Computed values

With DFT (PBE), we obtain for HfCrCN [P4/mmm, tetragonal] a net magnetic moment of 0.6 μB per atom.

Calculations on AlCo [R-3m, rhombohedral] (+1% (0001) biaxial strain) with r2SCAN+rVV10 yield a net magnetic moment of 0.8 μB per atom.

With DFT (PBE), we obtain for In2Cu2CoNi [P-6m2, hexagonal] a net magnetic moment of 0.1 μB per atom.

Calculations on PbMnCl6 [Pmma] with DFT (r2SCAN) yield a net magnetic moment of 0.5 μB per atom.

With DFT-LDA, we obtain for CuCl2 [Pnnm] (-3% biaxial strain in the (010) plane) a net magnetic moment of 0.0 μB per atom.

With hybrid DFT (HSE06), we obtain for V2TiHfO8 [Cm, monoclinic] a net magnetic moment of 0.2 μB per atom.

Calculations on Sr2HfFeO6 [Fm-3m] (-0.8% biaxial strain in the (001) plane) with AM05 yield a net magnetic moment of 0.2 μB per atom.

With DFT-LDA, we obtain for TlFe3Te3 [P63/m, hexagonal] a net magnetic moment of 0.9 μB per atom.